At the r²SCAN level, MgIn4Ga (C2/m) shows a second-order elastic constant C46 of -3.6 GPa.

According to r²SCAN, RhPtZnAl (F-43m) has an interband part of Im ε(ω) at a photon energy of 3 eV of 8.9 and an interband part of Im ε(ω) at a photon energy of 5 eV of 5.6.

According to r²SCAN+rVV10, Tl3O(OH) (C2/m) has a Tl 6s orbital occupancy per atom of 1.6, a band center ε_6s − E_VBM of occupied Tl states of -4.19 eV, a Tl 6p orbital occupancy per atom of 0.9, a band center ε_6p − E_VBM of occupied Tl states of -2.94 eV, an O 2p orbital occupancy per atom of 4.9 and a band center ε_2p − E_VBM of occupied O states of -3.05 eV.

At the r²SCAN level, ordered RhGa0.5Al0.5 (Fm-3m) shows a Drude plasma energy ħΩ_p of 5.05 eV, an rms Fermi velocity ⟨v_F²⟩^(1/2) of 7.25 ×10⁵ m/s and a ρ·λ of 16.3 ×10⁻¹⁶ Ω m².

At the r²SCAN level, Fe2RuGa (F-43m) shows a shortest Fe–Fe distance of 2.55 angstrom, a minimum Fe–Ru interatomic distance of 2.55 angstrom and a minimum Ru–Ga interatomic distance of 2.55 angstrom.

At the r²SCAN level, Ba2Pt5Au12 (R-3m) shows an interband part of Im ε(ω) at a photon energy of 0.5 eV of 54, an interband part of Im ε(ω) at a photon energy of 0.75 eV of 32, an interband part of Im ε(ω) at a photon energy of 1 eV of 24, an interband part of Im ε(ω) at a photon energy of 1.25 eV of 23, an interband part of Im ε(ω) at a photon energy of 1.5 eV of 26 and an interband part of Im ε(ω) at a photon energy of 2 eV of 18.

According to r²SCAN+U, K2InMoF6 (Pmmn) has an electron effective mass parallel to the layers of 1.3 m_0, a m*_DOS (electrons) of 2.8 m_0, an effective density of states at the conduction band edge at 300 K of 1.2e+20 cm^-3, an energy of the next same-spin conduction band above the lowest conduction band of 0.00 eV, an energy distance to the bottom of the conduction band of opposite spin of 0.00 eV and an effective mass of holes of 7.9 m_0.

According to r²SCAN+rVV10, AuSn3Sb2 (Immm) has a second-order elastic constant C44 of 24.4 GPa, a second-order elastic constant C55 of 19.8 GPa and a second-order elastic constant C66 of 24.1 GPa.

At the r²SCAN+rVV10 level, La4AgTe3 (P2/c) shows an enthalpy of formation of -1.40 eV per atom.

According to HSE, La3FeWO6S3 (P63/m) has a calculated direct band gap of 2.08 eV and a calculated band gap with SOC of 2.02 eV.

According to r²SCAN, Cr4GaGeN2 (P-6m2) has a Bader partial charge averaged over Cr sites of 1.10 e, a Bader partial charge averaged over Ga sites of -0.53 e, a Bader partial charge averaged over Ge sites of -0.68 e and a Bader partial charge averaged over N sites of -1.59 e.

At the r²SCAN level, NbW2 (I4/mmm) shows a Drude plasma energy ħΩ_p of 6.84 eV, an rms Fermi velocity ⟨v_F²⟩^(1/2) of 9.15 ×10⁵ m/s, a ρ·λ of 9.95 ×10⁻¹⁶ Ω m², a smallest intraband plasma frequency of 6.36 eV, a Drude plasma energy (maximum over directions) of 7.06 eV and a ρλ product along the best axis of 9.30 ×10⁻¹⁶ Ω m².